Simulation summary

orthorhombic Sr2CaAlO4F [Ima2] was studied in DFT-HSE06, where its calculated least direct gap equals 6.56 eV.
monoclinic ScTaO4 (scandium tantalate) [C2/m] was studied in DFT-r2SCAN, where its shear modulus equals 47 GPa and its Young's modulus equals 130 GPa.
Within DD-r2SCANH with spin-orbit coupling, YIn3S6 [P21/m] is found to have an excess of the least direct gap over the band gap by DD-r2SCANH of 0.19 eV.
Within r2SCAN+rVV10, cubic ordered ZnSe0.875S0.125 [F-43m] is found to have a shear modulus of 30 GPa and a Young's modulus of 79 GPa.